{"compound": "dihafnium silicide (Hf2Si)", "space_group": "I4/mcm", "system": "+3% axial strain along [100] at fixed cross-section", "method": "PBEsol", "density of states within about 0.2 eV of the Fermi energy [states/eV per atom]": 0.418, "E_strain [meV/atom]": 12.94, "uniaxial stress (tension positive) [GPa]": 7.472}
{"compound": "Hf2NbGe2", "space_group": "P4/mbm", "system": "on the lattice of Ti2NbGe2", "method": "HLE17", "density of states within about 0.2 eV of the Fermi energy [states/eV per atom]": 0.450}
{"compound": "Co2Zr3Sc2", "space_group": "C2/m", "method": "PBEsol", "density of states within about 0.2 eV of the Fermi energy [states/eV per atom]": 1.123, "arithmetic mean of the Voigt and Reuss shear moduli [GPa]": 37.44, "isotropic Young's modulus in the Voigt–Reuss–Hill (VRH) scheme [GPa]": 99.85, "ν_VRH": 0.333, "polycrystalline longitudinal elastic wave velocity v_l [km/s]": 4.975, "polycrystalline transverse sound velocity [km/s]": 2.487}
{"compound": "ordered In0.75Ga0.25P0.5Sb0.5", "space_group": "Pm", "method": "MN15-L", "density of states within about 0.2 eV of the Fermi energy [states/eV per atom]": 0.064}
{"compound": "Ir3Mo", "space_group": "P63/mmc", "system": "-1.5% [1-100] uniaxial strain", "method": "PBEsol", "density of states within about 0.2 eV of the Fermi energy [states/eV per atom]": 0.579, "E_strain [meV/atom]": 5.857, "uniaxial stress (tension positive) [GPa]": -8.842}
{"compound": "CoTi3Cu4", "space_group": "P4mm", "system": "+5.4% shear strain between [110] and [001]", "method": "EV93", "density of states within about 0.2 eV of the Fermi energy [states/eV per atom]": 1.038}
{"compound": "ordered CaPd2As1.5Sb0.5", "space_group": "P-4m2", "system": "in the Ba2Pd4As3Sb lattice", "method": "HSE06", "density of states within about 0.2 eV of the Fermi energy [states/eV per atom]": 0.402}
{"compound": "WSbBi", "space_group": "I4/mmm", "method": "HSE06", "density of states within about 0.2 eV of the Fermi energy [states/eV per atom]": 0.343}
{"compound": "PbNb4C2", "space_group": "R-3m", "method": "r2SCAN+rVV10", "density of states within about 0.2 eV of the Fermi energy [states/eV per atom]": 0.639}
{"compound": "RbInTe", "space_group": "Cmcm", "system": "on the lattice of KInTe", "method": "optB88-vdW", "density of states within about 0.2 eV of the Fermi energy [states/eV per atom]": 0.077}
{"compound": "Co3RhSc4", "space_group": "P4/mmm", "method": "PBEsol", "remark": "doubtful: the average over energy may be far from the value at the Fermi level itself, and can even change the other way", "density of states within about 0.2 eV of the Fermi energy [states/eV per atom]": 0.476}
{"compound": "Pb3Ag7", "space_group": "C2/m", "method": "PBEsol", "density of states within about 0.2 eV of the Fermi energy [states/eV per atom]": 0.309}
{"compound": "L12 TiPd3", "space_group": "Pm-3m", "method": "r2SCAN+SOC", "density of states within about 0.2 eV of the Fermi energy [states/eV per atom]": 0.496}
{"compound": "PbNi6Cr", "space_group": "P4/mmm", "method": "LDA", "density of states within about 0.2 eV of the Fermi energy [states/eV per atom]": 0.960, "near-E_F spin polarization [%]": 60.25, "largest on-site spin moment [Bohr magnetons]": 1.423}
{"compound": "Pd2ZrMg", "space_group": "P4/mmm", "method": "LAK", "density of states within about 0.2 eV of the Fermi energy [states/eV per atom]": 0.666, "Fermi velocity averaged over the Fermi surface [10⁵ m/s]": 4.661, "energy relative to the Fm-3m phase [meV/atom]": 29.17}
{"compound": "SnInCu6", "space_group": "P-6m2", "system": "biaxial ε_∥ = +1.5%, (0001) plane", "method": "PBEsol", "density of states within about 0.2 eV of the Fermi energy [states/eV per atom]": 0.310, "E_strain [meV/atom]": 3.146, "mean in-plane stress σ_∥ (positive = tensile) [GPa]": 2.571}
{"compound": "ordered Ta1.5Nb0.5WAg", "space_group": "Pmm2", "method": "HSE06", "density of states within about 0.2 eV of the Fermi energy [states/eV per atom]": 0.685}
{"compound": "Al3Ni2RhHf3", "space_group": "P-62m", "method": "r2SCAN", "density of states within about 0.2 eV of the Fermi energy [states/eV per atom]": 0.486, "arithmetic mean of the Voigt and Reuss shear moduli [GPa]": 64.85, "isotropic Young's modulus in the Voigt–Reuss–Hill (VRH) scheme [GPa]": 171.4, "C11 [GPa]": 244.9, "C12 [GPa]": 93.33, "C13 [GPa]": 145.4}
{"compound": "La2LuNiAl3Ge2", "space_group": "Amm2", "system": "+3% uniaxial strain along [010]", "method": "r2SCAN", "density of states within about 0.2 eV of the Fermi energy [states/eV per atom]": 0.467, "E_strain [meV/atom]": 2.253, "uniaxial stress (tension positive) [GPa]": 1.314}
{"compound": "HgEu3STe3", "space_group": "R3m", "method": "r2SCAN", "density of states within about 0.2 eV of the Fermi energy [states/eV per atom]": 1.661, "near-E_F spin polarization [%]": 96.83, "largest on-site spin moment [Bohr magnetons]": 6.882}
{"compound": "SnNiAu2", "space_group": "P4/mmm", "method": "AM05+SOC", "density of states within about 0.2 eV of the Fermi energy [states/eV per atom]": 0.614}
{"compound": "AlAgF6", "space_group": "R-3", "system": "-3% uniaxial strain along [0001], other dimensions held", "method": "PBEsol", "remark": "doubtful: the average over energy may be far from the value at the Fermi level itself, and can even change the other way", "density of states within about 0.2 eV of the Fermi energy [states/eV per atom]": 1.331}
{"compound": "Si2Te5", "space_group": "C2/m", "method": "r2SCAN", "density of states within about 0.2 eV of the Fermi energy [states/eV per atom]": 0.222}
{"compound": "Pb2CSn", "space_group": "Ama2", "method": "r2SCAN", "density of states within about 0.2 eV of the Fermi energy [states/eV per atom]": 0.299}